First-principles data

Task: estimate the B3LYP-D4/C-PCM result for the first intermediate in the aqueous cleavage of the Si-O bond of Si(OH)3-OH by water (helped by HF) (3 further explicit waters, etchant at 1 mol/L, associative path; at this point: adduct).
Answer: distance between the central Si and the leaving O 1.662 angstrom

Q: What does r2SCAN give for O_i near the a-ZrO2/a-Al2O3 interface (amorphous Al2O3 layer, 5.1 Å away from interface 2, bonded to 2 oxygen when the charge is +2 and to 3 aluminum when it is -2) (remark: one site in one model; one charge is only metastable; the glass itself may hold the carrier; the defect moves or rebonds away from this site; its depth differs with its charge; the same calculation in HSE06 missed its lab check)?
A: The E(+2/0) − E_V, with E_V of amorphous ZrO2 is 0.33 eV and the E(+1/0) − E_V, with E_V of amorphous ZrO2 is 0.22 eV.

Task: estimate the r2SCAN+rVV10 result for the band of the twist of CH2 bonded to two C (mixed with the rock of CH3 bonded to C; one mode per cell) at the reacting site after the step O-H* + Ru(EtCp)(dmpd) → O-Ru(EtCp)* + Hdmpd (dmpd = 2,4-dimethylpentadienyl) on hydroxylated monoclinic HfO2(-111), with 2.3 terminal OH and 2.3 bridging OH per nm² (1.3 nm² cell) (remark: such values missed their lab check in r2SCAN+rVV10; the product may have lower forms).
Answer: band position (harmonic approximation) 1293 cm-1 and ν̃_harm with H replaced by ²H 987 cm-1

Q: What does binary-encounter-Bethe (BEB) theory on G0W0 levels//ωB97X-D3(BJ) give for gaseous BH(OtBu) (name: (tert-butoxo)hydridoboron) (remark: this method missed its lab check)?
A: The σ_max (total electron-impact ionization) is 15.3 Å².

Task: estimate the r2SCAN+rVV10 on rescaled r2SCAN geometries result for the bound F–vacancy pair, with the vacancy on the Ti site, in hexagonal Ti2AlC (P63/mmc) (F coordinated by 3 Ti, one Al displaced from its lattice site onto the Ti sublattice, vacancy formation energy included, referenced to F2 gas and elemental Ti) (remark: not checked against measurements).
Answer: dissolution energy neglecting zero-point vibrations -0.57 eV and solution energy including r2SCAN zero-point energy -0.54 eV

Task: estimate the HSE06 result for interstitial O near the interface of Si2N2O on Si(001) (2.6 Å into the amorphous Si2N2O from interface 2, bonded to 3 Si at charge 0, bonded to 3 Si at charge -2) (remark: one site in one model; shallow levels aren't counted).
Answer: equilibrium charge state for any Fermi level position in the Si gap 0.00 e

Q: What does harmonic transition-state theory on r2SCAN+rVV10//rev-vdW-DF2 give for PH3_ads → PH2_ads + H_ads on silicon-terminated Mo5Si3(110) (remark: the same calculation in rev-vdW-DF2 missed its lab check on barriers)?
A: The base-10 logarithm of the forward reaction rate constant in s⁻¹ at 200 °C is 12.7, the base-10 logarithm of the forward reaction rate constant in s⁻¹ at 300 °C is 12.8, the base-10 logarithm of the forward reaction rate constant in s⁻¹ at 400 °C is 12.8, the log10(k_rev/s⁻¹) at 300 °C, per site at unit coverages is 4.0 and the log10 γ at 300 °C, γ = reaction probability per gas-surface collision is 0.0.

Q: What does RPBE on rescaled PBEsol geometries give for B atom adsorption on the (110) surface of cubic molybdenum (Im-3m) (unreconstructed vicinal (5 4 -1), [1-11] step edges, 11.5 Å wide terraces, linear coverage of one B per 8.1 Å of step, step site with Mo neighbours 2 foot, 1 terrace, 1 edge) (remark: not checked against measurements)?
A: The E − E(most stable terrace site) is -0.39 eV.